Within DFT (LDA), a zinc substitutional on germanium in phenacite-type Ge3N4 (1 in 18) (remark: doubtful: the moment doesn't fit the electron count, so bands are partly filled on this k-mesh) is found to have a net spin magnetisation per cell of 1.131 Bohr magnetons and a maximum atom-resolved spin moment of 0.219 Bohr magnetons.

A chlorine substitutional on oxygen (site 1 of 3) in Ba2CuSi2O7 in No. 113 (1 in 28) was studied in r2SCAN+D3(BJ), where its net spin magnetisation per cell equals 3 Bohr magnetons and its maximum atom-resolved spin moment equals 0.628 Bohr magnetons.

Within WC, the neutral zinc vacancy (next to 3 S and 1 Te) in Cd4Zn4S5Te3 in No. 156 (48-atom cell) (remark: doubtful: the moment doesn't fit the electron count, so bands are partly filled on this k-mesh) is found to have a net spin magnetisation per cell of 1.111 Bohr magnetons and a maximum atom-resolved spin moment of 0.217 Bohr magnetons.

Al substituting for Si in Cs2SiH6 in Fm-3m (1 in 8) was studied in WC, where its net spin magnetisation per cell equals 1 Bohr magnetons and its maximum atom-resolved spin moment equals 0.136 Bohr magnetons.

Within BEEF-vdW, a sulfur substitutional on bromine in H6AlO4Br in No. 15 (1 in 4) is found to have a net spin magnetisation per cell of 1 Bohr magnetons and a maximum atom-resolved spin moment of 0.529 Bohr magnetons.

Mg substituting for Ta in beta-TaNO in P21/c (1 in 8) was studied in DFT (r2SCAN), where its net spin magnetisation per cell equals 1 Bohr magnetons and its maximum atom-resolved spin moment equals 0.274 Bohr magnetons.

Within DFT (r2SCAN), the neutral lanthanum vacancy (site 2 of 3) in La3Y2LuO9 in No. 156 (30-atom cell) is found to have a net spin magnetisation per cell of 3 Bohr magnetons and a maximum atom-resolved spin moment of 0.336 Bohr magnetons.

Se substituting for Cl in a sheet of Li2HfCl6 (1 in 24) was studied in r2SCAN+D3(BJ), where its net spin magnetisation per cell equals 1 Bohr magnetons and its maximum atom-resolved spin moment equals 0.623 Bohr magnetons.

A silicon substitutional on nitrogen (site 4 of 5) in Sc3GaN4 in No. 47 (3.12% Si) was studied in DFT (PBEsol), where its net spin magnetisation per cell equals 0.936 Bohr magnetons and its maximum atom-resolved spin moment equals 0.188 Bohr magnetons.

Within DFT (r2SCAN), Cd substituting for Sn in Sr2SnO4 in P42/ncm (1 in 4) (remark: doubtful: the moment doesn't fit the electron count, so bands are partly filled on this k-mesh) is found to have a net spin magnetisation per cell of 1.875 Bohr magnetons and a maximum atom-resolved spin moment of 0.322 Bohr magnetons.

Within DFT (r2SCAN), Au substituting for Pt in Ti2Pt2InBi in Fdd2 (1 in 8) is found to have a net spin magnetisation per cell of 1 Bohr magnetons and a maximum atom-resolved spin moment of 0.829 Bohr magnetons.

A neutral interstitial lithium atom in CsSnF2Br in No. 8 (35-atom cell) was studied in optPBE-vdW, where its net spin magnetisation per cell equals 1 Bohr magnetons and its maximum atom-resolved spin moment equals 0.331 Bohr magnetons.

A rhenium substitutional on tungsten in wolframite-type MgWO4 in No. 13 (1 in 4) was studied in OFR2, where its net spin magnetisation per cell equals 1 Bohr magnetons.

Within DFT (r2SCAN), a tin substitutional on antimony (site 1 of 2) in weberite Ca2Sb2O7 (1 in 8) is found to have a net spin magnetisation per cell of 1 Bohr magnetons and a maximum atom-resolved spin moment of 0.271 Bohr magnetons.

A carbon substitutional on germanium in orthorhombic CuGeO3 (1 in 6) was studied in r2SCAN+D3(BJ) (remark: not the ground state), where its net spin magnetisation per cell equals 6 Bohr magnetons and its maximum atom-resolved spin moment equals 0.709 Bohr magnetons.

A neutral interstitial hydrogen atom in MgGeP2O8 in No. 12 (48-atom cell) was studied in DFT (LDA) (remark: doubtful), where its net spin magnetisation per cell equals 0.018 Bohr magnetons and its maximum atom-resolved spin moment equals 0.003 Bohr magnetons.

Within DFT (PBEsol), a platinum substitutional on magnesium (site 2 of 2) in Mg2SiO4 in No. 164 (25% Pt) is found to have a net spin magnetisation per cell of 2 Bohr magnetons and a maximum atom-resolved spin moment of 1.224 Bohr magnetons.

Within TM, a neutral Sr vacancy (site 3 of 3) in Sr3Ga3N5 in P-1 (44-atom cell) is found to have a net spin magnetisation per cell of 2 Bohr magnetons and a maximum atom-resolved spin moment of 0.463 Bohr magnetons.

Within DFT (PBEsol), a nitrogen substitutional on oxygen (next to 1 Fe and 1 Mn) in Sr3MnFeO7 in No. 107 (1 in 28) (remark: doubtful) is found to have a net spin magnetisation per cell of 25.86 Bohr magnetons.

Within DFT (LDA), neutral nickel on the lanthanum site in La2NiGeO6 in No. 12 (30-atom cell) (remark: not the ground state) is found to have a net spin magnetisation per cell of 7 Bohr magnetons and a maximum atom-resolved spin moment of 1.503 Bohr magnetons.

A bismuth substitutional on selenium (next to 3 Mg and 1 Zn) in MgCd2ZnSe4 in No. 156 (1 in 16) was studied in r2SCAN+D3(BJ) (remark: doubtful: the moment doesn't fit the electron count, so bands are partly filled on this k-mesh), where its net spin magnetisation per cell equals 0.797 Bohr magnetons and its maximum atom-resolved spin moment equals 0.394 Bohr magnetons.

Neutral calcium on the tungsten site in Sr2CaWN4 in No. 31 (32-atom cell) was studied in TASK, where its net spin magnetisation per cell equals 4 Bohr magnetons.

A carbon substitutional on nitrogen (site 3 of 3) in Ga4Al2N5P in No. 146 (1 in 10) was studied in DFT (r2SCAN) (remark: doubtful: the moment doesn't fit the electron count, so bands are partly filled on this k-mesh), where its net spin magnetisation per cell equals 0.747 Bohr magnetons and its maximum atom-resolved spin moment equals 0.171 Bohr magnetons.

Within r2SCAN+rVV10, the neutral hafnium vacancy (next to 6 Se) in Hf3Zr2S6Se4 in No. 156 (45-atom cell) (remark: doubtful: the moment doesn't fit the electron count, so bands are partly filled on this k-mesh) is found to have a net spin magnetisation per cell of 3 Bohr magnetons and a maximum atom-resolved spin moment of 0.379 Bohr magnetons.

A lanthanum substitutional on calcium in CaRuO4 in No. 141 (1 in 6) was studied in TASK (remark: doubtful), where its net spin magnetisation per cell equals 0.086 Bohr magnetons and its maximum atom-resolved spin moment equals 1.118 Bohr magnetons.

The neutral phosphorus vacancy (next to 1 Al and 3 Ga) in GaAl2P3 in No. 156 (24-atom cell) was studied in DFT (r2SCAN) (remark: doubtful: the moment doesn't fit the electron count, so bands are partly filled on this k-mesh), where its net spin magnetisation per cell equals 0.554 Bohr magnetons and its maximum atom-resolved spin moment equals 0.054 Bohr magnetons.

Within DFT (r2SCAN), a neutral chlorine self-interstitial in KNiIrCl6 in No. 149 (27-atom cell) (remark: doubtful: two programs disagree under PBEsol) is found to have a net spin magnetisation per cell of 7 Bohr magnetons.

Within DFT (LDA), a neutral Cl interstitial in Cs3MnCl5 in I4/mcm (36-atom cell) is found to have a net spin magnetisation per cell of 19 Bohr magnetons and a maximum atom-resolved spin moment of 4.684 Bohr magnetons.

A neutral Zn vacancy (site 1 of 6) in MgZn6O7 in R3m (42-atom cell) was studied in DFT (PBEsol) (remark: doubtful: the moment doesn't fit the electron count, so bands are partly filled on this k-mesh), where its net spin magnetisation per cell equals 1.839 Bohr magnetons and its maximum atom-resolved spin moment equals 0.318 Bohr magnetons.

A fluorine substitutional on oxygen (site 15 of 15) in Al10Ge2O19 in No. 36 (1 in 38) was studied in DFT (LDA) (remark: doubtful), where its net spin magnetisation per cell equals 0.001 Bohr magnetons and its maximum atom-resolved spin moment equals 0.000 Bohr magnetons.

A germanium substitutional on molybdenum in La2MoO6 in No. 142 (1 in 4) was studied in DFT (r2SCAN), where its net spin magnetisation per cell equals 2 Bohr magnetons and its maximum atom-resolved spin moment equals 0.347 Bohr magnetons.

Within DFT (r2SCAN), a carbon substitutional on nitrogen (site 2 of 4) in In2NP in No. 156 (1 in 12) (remark: doubtful) is found to have a net spin magnetisation per cell of 0.362 Bohr magnetons and a maximum atom-resolved spin moment of 0.060 Bohr magnetons.